Cs2HI in R-3m
functional: r²SCAN+rVV10 shifted to the HSE06 gap
refractive index at long wavelengths: 1.71
electronic permittivity: 2.93
refractive index at 589 nm: 1.75
birefringence at long wavelengths: 0.025
birefringence at 589 nm: 0.029
Abbe number: 23